Calculated properties

Calculations on V3GeCN in P-3m1, #164 with DFT (r2SCAN) yield an energy of formation of -0.7 eV per atom.
With r²SCAN+U, we obtain for ordered K1.5Na0.5NpO3 in C2/c, #15 an energy of formation of -2.7 eV per atom.
With DFT (r2SCAN), we obtain for HoPdTl in P-62m an energy of formation of -0.7 eV per atom.
With DFT (r2SCAN), we obtain for Sc3Hf2Zr in P21/m an energy of formation of 0.0 eV per atom.
Calculations on CaMnO2Cl in C2/m with r²SCAN+U yield an energy of formation of -2.5 eV per atom.
With DFT (r2SCAN), we obtain for Pb2InTaO6 in C2/m, #12 an energy of formation of -2.1 eV per atom.
Calculations on Cr3Pd12Ga in P4/mmm with DFT (r2SCAN) yield an energy of formation of -0.2 eV per atom.
Calculations on antiperovskite Pr3AlC in Pm-3m, #221 with DFT (r2SCAN) yield an energy of formation of -0.3 eV per atom.
With DFT (r2SCAN), we obtain for LaPd2Cu3 in Cmmm, #65 an energy of formation of -0.5 eV per atom.
Calculations on SbXe2F9 in Cc, #9 with r²SCAN+rVV10 yield an energy of formation of -1.6 eV per atom.
Calculations on NbMnRhGa in F-43m with DFT (r2SCAN) yield an energy of formation of -0.4 eV per atom.
Calculations on TlCoHfS3 in P2_1/m, #11 with DFT (r2SCAN) yield an energy of formation of -1.1 eV per atom.
Calculations on TlBa2InI6 in R3 with r²SCAN+rVV10 yield an energy of formation of -1.4 eV per atom.
Calculations on Ca2Cu3AgAs4 in P-4m2, #115 with DFT (r2SCAN) yield an energy of formation of -0.5 eV per atom.
Calculations on MgFeAlO4 in Imma, #74 with r²SCAN+U yield an energy of formation of -2.7 eV per atom.
Calculations on Na2BeGe2O6 in Fdd2, #43 with DFT (r2SCAN) yield an energy of formation of -2.1 eV per atom.